First-principles data

Within HSE06 hybrid DFT, the (110) face of GaAu2Sb [I-42d] (11.2 Å film) is found to have a computed band gap of 0.00 eV.
Within MACE-MPA-0 (machine-learned potential), a neutral Ni vacancy (12-fold site) in Zr3Ni4Si2 [P31m] (27-atom cell, from the pure elements) is found to have a defect formation energy of 2.17 eV.
Within DFT-LDA, Al4Cu4La3 [I-42m] is found to have a density of states within about 0.4 eV of the Fermi level of 0.577 states/eV per atom.
Hf2Zr2Ni3As8 [P-4m2] was studied in BEEF-vdW, where its density of states within about 0.4 eV of the Fermi level equals 0.426 states/eV per atom.
Within r2SCAN meta-GGA, the Bi_Si defect in Pd5Y2Si2 [P4/mmm] (1 in 8) is found to have a lattice constant a of 4.194 Å, a lattice constant c of 8.982 Å, a mean distance from the doped site to its 5 nearest neighbours of 2.687 Å and a change in volume per atom of 2.920 %.
Within r2SCAN meta-GGA, the (001) face of In6TiSc5 [Immm] (13.3 Å film) is found to have a computed band gap of 0.00 eV.
A sheet of NbWS2Se2 [C2/m] (1 layer) was studied in mTASK, where its density of states within about 0.2 eV of the Fermi level equals 0.399 states/eV per atom.
The (001) face of Sn6Cu3Co [P2_1/c] (4.6 Å film) was studied in HSE06 hybrid DFT, where its computed band gap equals 0.00 eV.
The neutral Vac_V defect (site 1 of 3) in W11V5 [P4/mmm] (32-atom cell, V-rich) was studied in r2SCAN meta-GGA, where its defect formation energy equals 4.47 eV.
Within vdW-DF-C09, the (101) surface of Sr2PdIn2Sn4 [I4/mmm] (11.4 Å film) is found to have a work function of 3.51 eV.
Within DFT (PBEsol), Zn4La3Mg [R-3m] is found to have an elastic constant C33 of 78.88 GPa, an elastic constant C44 of 20.28 GPa, a Poisson's ratio (Hill average) of 0.306, a longitudinal speed of sound in a polycrystal of 3.642 km/s, a transverse speed of sound in a polycrystal of 1.926 km/s and an elastic Debye temperature of 223.6 K.
ErLiS2 [R-3m] was studied in PBEsol+SOC, where its net moment equals 0.70 μB per atom.
Within DFT (PBEsol), the Mg_Ga defect (site 2 of 2) in ordered Sc0.375In0.375Ga0.25N [P2/m] (1 in 4) is found to have a computed widest gap near the Fermi level of 1.321 eV and a computed gap between filled and empty levels of 0.000 eV.
Within PET-OMat-S (machine-learned potential), AlCo2YC [Cmcm] is found to have a lowest optical phonon at the zone centre (negative if imaginary) of 125.0 cm⁻¹.
Ti2HfSe6 [P-31c] was studied in MACE-MPA-0 (machine-learned potential) (remark: doubtful: it includes the strain energy of another functional's geometry), where its energy of formation equals -1.18 eV per atom.
Within N12, the Bi_Te defect (site 4 of 4) in HgCd5S2Te4 [P3m1] (1 in 12) is found to have a substitution energy of 1.74 eV.